Cu2CdSnS2Te2 [Fmm2], 0.5 GPa; DFT-PBEsol; mean atomic volume 25 Å3/atom
Be2Zn3CdSe3STe2 [P1]; r2SCAN+SOC; mean atomic volume 23 Å3/atom
La3In2 [Immm], -1.2% (010) biaxial strain; DFT (r2SCAN); mean atomic volume 32 Å3/atom
Rb2Pt3Te4 [Fmmm]; PET-MAD-S 1.6 (machine-learned potential); mean atomic volume 32 Å3/atom